aqueous cleavage of the Ge-N bond of Ge(OH)3-NHGeH3 (a cluster model of germanium oxynitride) by H3PO4, associative pathway, 3 additional explicit waters, etchant concentration 1 mol/L by r2SCAN-D4/SMD//B3LYP-D4 (remark: this method missed its lab check; the change with temperature is unreliable) => log10 of the per-bond transition state theory rate in s⁻¹ at 80 °C in 1 M etchant 6.3, log10 of the per-bond transition state theory rate in s⁻¹ at 160 °C in 1 M etchant 7.6
a-TiO₂ slab with 4.1 surface OH per nm², reaction O-H* + MoOCl4 → O-MoOCl3* + HCl, 1.46 nm² surface unit cell by optB88-vdW//r2SCAN+rVV10 (remark: r2SCAN+rVV10 missed its lab check on barriers; a lower path may exist; one patch of a glass that a learned potential made) => activation barrier from the adsorbed state 0.58 eV, ΔETS (vs. separated reactants) -0.60 eV
Br atom loss from gaseous RhBr(CO)₂ to form Rh(CO)₂ by r2SCAN-D4//ωB97X-D3(BJ) (remark: not checked against measurements) => BDE(0 K) 3.34 eV
neighbouring S vacancies within a single S atomic plane of free-standing monolayer 1T-PtS₂ by r2SCAN+rVV10 (remark: not checked against measurements) => binding energy Eb (positive = bound) for neutral defects -0.03 eV
Br⁻ formation from gaseous AlBrI by electron-induced ion-pair dissociation, leaving AlI⁺ by CCSD(T)//ωB97X-D3(BJ) (remark: not checked against measurements) => thermodynamic energy threshold E_thr at 0 K 7.83 eV
amorphous Ga-Zn oxide (Ga:Zn = 5:1), Ga atom (bonded to 4 O and 1 H; to 4 O without the defect; 2.18 Å from the defect) at interstitial H (charge -1; as H on metal; nearest metals Ga at 1.7 Å, Ga at 2.0 Å, Ga at 2.2 Å, Ga at 2.7 Å and Ga at 2.9 Å) by HSE06 on r2SCAN geometries (remark: such values missed their lab check; a learned potential made the glass; usually not the lowest form at this charge) => ⁷¹Ga quadrupole coupling C_Q (eQV_zz/h) -20.6 MHz
InGaZnO₄ (amorphous), In atom (neighbours O at 2.00, 2.05, 2.09 and 2.21 Å; nearest metal Zn at 2.96 Å; 2.36 Å from the defect) at an O vacancy (charge +2; the missing O was bonded to 3 In and 1 Zn; nearest metals In at 2.2 Å, Zn at 2.3 Å, In at 2.4 Å, In at 2.6 Å and Ga at 3.1 Å) by r2SCAN ΔSCF (remark: not checked against measurements; a learned potential made the glass; without the cell's charged background, about 0.2 eV higher per unit of positive charge) => In 3d chemical shift in binding energy, referenced to the average of all In sites in the defect-free film 0.66 eV
AlCl3 adsorbed on bare AlN(10-10), coverage 1.08 per nm², intact by r2SCAN+rVV10 (remark: not checked against measurements; at best metastable, as a reacted form is lower in r2SCAN+rVV10) => ΔE_ads relative to ½ Al₂Cl₆(g) -3.56 eV